First-principles data

Compound	Space group	Method	Remark	Formation energy referenced to the P63/mmc phases of YCuSi and ScCuSi [meV per atom]
YScCu2Si2	Imm2	BEEF-vdW	doubtful: the cell and its end members may not have kept one structure	23.3